First-principles data

β-Si$_{3}$N$_{4}$(0001) surface terminated with 6.0 NH$_{2}$ and 6.0 NH per nm², band of the Hf-N stretch of N bonded to two C and Hf (mixed with the rock of CH3 bonded to N; one mode per cell) at the reacting site before the step N-Hf(NH2)(NMe2)2* + NH3 → N-Hf(NH2)2(NMe2)* + HNMe2 (earlier: Hf(NMe2)4 binds at N-H and loses NMe2 as HNMe2, then NH3 replaces the grafted group's NMe2 with NH2, releasing HNMe2), cell area 1.5 nm²
functional: rev-vdW-DF2
remark: not checked against measurements
infrared intensity (per cell, field normal to the surface): 0.3 km/mol

α-cristobalite SiO2(101) with 4.9 single silanols per nm², band of the rock of CH2 bonded to two C (the higher in wavenumber of 2 such; one mode per cell) at the reacting site after the step Ru(chd)(CO)3 → Ru(chd)(CO)2* + CO (chd = 1,3-cyclohexadiene), 1.6 nm² cell
functional: DFT-PBEsol
remark: not checked against measurements; the product may have lower forms
infrared intensity (per cell, field normal to the surface): 0.7 km/mol

pristine Ru(0001) slab, band of the W-F stretch of F bonded to Ru and W (the higher in wavenumber of 2 such; one mode per cell) at the reacting site before the step WF5* → WF4* + F* (earlier: WF6 dissociates at its bond to F), cell area 1.0 nm²
functional: rev-vdW-DF2
remark: not checked against measurements
infrared intensity (per cell, field normal to the surface): 0.0 km/mol

a-InGaZnO$_{4}$ surface at a coverage of 6.9 OH/nm², band of the O-H stretch of OH bonded to Ga and In (one mode per cell) at the reacting site after the step O-H* + O-HfCl3* → (O)2HfCl2* + HCl (earlier: HfCl4 binds at O-H and loses Cl as HCl), cell area 1.2 nm²
functional: DFT-PBEsol
remark: not checked against measurements; one small patch, and a learned potential made the glass; the product may have lower forms; rough, from few k-points
infrared intensity (per cell, summed over both in-plane directions): 10 km/mol

hydroxylated α-Al$_{2}$O$_{3}$(0001) surface with 15.3 bridging OH groups per nm², band of the O-H stretch of weakly hydrogen-bonded OH bonded to two Al (one mode per cell) at the reacting site after the step O-H* + MoOCl4 → O-MoOCl3* + HCl, cell area 1.4 nm²
functional: DFT-PBEsol
remark: not checked against measurements; the product may have lower forms; rough, from few k-points
infrared intensity (per cell, summed over both in-plane directions): 94 km/mol

aminated monoclinic HfO$_{2}$(001) bearing 3.8 μ-NH$_{2}$ and 3.8 μ-OH per nm², band of the bend of OH bonded to two Hf (the 3rd highest in wavenumber of 3 such; 2 modes per cell) at the reacting site after the step N-H* + HfCl4 → N-HfCl3* + HCl, cell area 1.1 nm²
functional: DFT-PBEsol
remark: not checked against measurements; the product may have lower forms
infrared intensity (per cell, field normal to the surface): 20 km/mol